VSCl (C2/m), sheet, 2 layers; HSE06+D3(BJ) (remark: doubtful: the cells may be in different spin or electronic states, so their differences needn't come from the stated change); calculated band-gap energy 1.54 eV
Al<sub>4</sub>Mo<sub>11</sub>Nb (I-42m, No. 121); r²SCAN; near-Fermi-level density of states (DOS, window half-width ≈ 0.4 eV) 0.394 states/eV per atom